monoclinic ZrO2 (P21/c), Cl on O's site next to Si on Zr's site, charge -1, on the O site with 3 Zr at 2.05 to 2.16 Å; DFT-r2SCAN; Bader charge of O (one atom 3.7 Å from the defect's centre): -1.35 e; Bader charge of O (one atom 4.1 Å from the defect's centre): -1.35 e; Bader charge of Zr (one atom 4.1 Å from the defect's centre): 2.67 e; Bader charge of O (one atom 4.2 Å from the defect's centre): -1.29 e
CdTe (cadmium telluride) (F-43m), Na substituting for Cd at the Te core of a 30° Shockley partial, Burgers vector 1/6⟨112⟩, line along ⟨110⟩, glide plane (111), lowest core structure found, one defect per 18.5 Å of line; HSE06 on r2SCAN geometries (remark: not checked against measurements); most stable charge state (at the core, Fermi level 57% of the way up the gap): 1 e; most stable charge state (in the bulk, Fermi level 57% of the way up the gap): -1 e
gas-phase dissociative ionization e⁻ + SbMe2(NEt2) → SbMe(NEt2) + CH3⁺ + 2 e⁻; ωB97M-V//ωB97X-D3(BJ) (remark: not checked against measurements); thermochemical threshold energy at 0 K: 12.18 eV
wurtzite GaN (P63mc), B on Ga's site next to Ca on Ga's site, net spin 2 μB at charge +1 and 1 μB at charge 0; DFT-HSE06 (remark: the same atoms are lower as another defect); transition level above valence band (+1/0): 0.05 eV; transition level below conduction band (+1/0): 3.16 eV
amorphous ZnSnO3 network, reaction Zn-O + NH3 → Zn-NH2 + H-O of one molecule with one Zn-O bond, at one 1.92 Å bond picked for a low transition state, with the attacked Zn bonded to 4 O, and the leaving O to 2 Zn and 1 Sn at angles of 123° and 125° to the bond, at the transition state; r2SCAN+rVV10 (remark: a learned potential made the glass; other bonds change too; the attacked bond doesn't fully break); distance from the attacked Zn to the leaving O: 2.10 Å; distance from the attacked Zn to the molecule's N: 2.24 Å; distance from the molecule's N to the transferred H: 1.91 Å; distance from the leaving O to the transferred H: 0.98 Å
polar Pca2₁ phase of HfO2 with 6.25 cat.% Lu and compensating vacancies on 1.56% of O sites, (111) film at +2% biaxial strain, one quasi-random Hf30Lu2O63 cell; DFT-PBEsol (remark: not checked against measurements); lattice constant a: 5.278 Å; lattice constant b: 5.070 Å; lattice constant c: 5.101 Å
a regular O atom near the interface of amorphous Al2O3 on SnO(001), 2.6 Å into the amorphous Al2O3 from interface 2, total charge +1, reaction: O-H → H on another O, sought towards the channel's middle; r2SCAN+rVV10 + harmonic transition-state theory (remark: one path at one site in one model; only H's modes are counted, with one too many at the saddle; no tunnelling; not checked against measurements); kinetic isotope effect on the reverse rate, hydrogen over deuterium (at 125 °C): 1.9; kinetic isotope effect on the reverse rate, hydrogen over deuterium (at 400 °C): 1.4
dissociation of adsorbed H2 into 2 adsorbed H on Ni/Si-terminated NiSi(111) precovered with Cl at 6.9 atoms/nm², 1.16 nm² cell; harmonic transition-state theory on r2SCAN+rVV10//rev-vdW-DF2 (remark: the same calculation in rev-vdW-DF2 missed its lab check on clean surfaces' barriers; the layer rearranges into a higher form than its reference, and a lower one may exist; DFT didn't follow the whole path); log10 of the backward rate constant in s⁻¹ (300 °C, per site at unit coverages): 9.0